Simulation summary

1. InGaZnO4 in the amorphous state, hydroxyl's O at interstitial H (charge +1): LAK ΔSCF on r2SCAN geometries (remark: a learned potential made the glass; without the cell's charged background, about 0.2 eV higher per unit of positive charge; some sites aren't minima in HSE06; some sites include a lasting rearrangement of the glass) mean shift in O 1s core-electron binding energy (ΔCEBE) across 66 sites, measured from the oxygen average in the defect-free film 1.53 eV, O 1s chemical shift with respect to the average O 1s binding energy in the defect-free film, lowest of 66 sites 0.58 eV, shift in O 1s core-electron binding energy (ΔCEBE) from the O average of the film without defects, maximum of 66 sites 2.47 eV, mean O 1s core-level binding-energy shift over the 4 sites bonded to 2 In (relative to the O mean in the defect-free film) 0.81 eV